Calculated properties

ScCu4Sn (F-43m), r2SCAN structure
functional: LAK
remark: the lattice has imaginary phonons at 295 K in one or more functionals
product of bulk resistivity and electron mean free path, ρ₀λ, for constant mean free path: 13.1 ×10⁻¹⁶ Ω m²

dissociative electron attachment to gas-phase MoCl$_5$(OH) yielding Cl⁻ and MoCl$_4$(OH)
functional: PBE0-D3(BJ)//ωB97X-D3(BJ)
remark: not checked against measurements
thermodynamic energy threshold E$_{thr}$ at 0 K: -2.24 eV

defective WZ ZnO with an uncompensated vacancy fraction of 2.08% on the O sublattice, unstressed, Zn$_{48}$O$_{47}$ simulation cell, collective (uniform) polarization switching through a layered hexagonal intermediate structure
functional: r2SCAN+rVV10
remark: not checked against measurements
barrier height for polarization switching: 110.8 meV per formula unit
reaction energy of polarization switching, E$_{final}$ − E$_{initial}$, without dopant rearrangement: 0.0 meV per formula unit
spontaneous polarisation along c, taken as half the switched charge: 86.1 μC/cm²

perovskite cell of 8 CaTiO$_3$ units with 2 of its titanium atoms replaced by tin, single quasirandom atomic arrangement, relaxed to σ$_{ij}$ = 0
functional: DFT (LDA)
remark: not checked against measurements
total energy relative to the perovskite end members (0.75 CaTiO$_3$ + 0.25 CaSnO$_3$): 34.7 meV per formula unit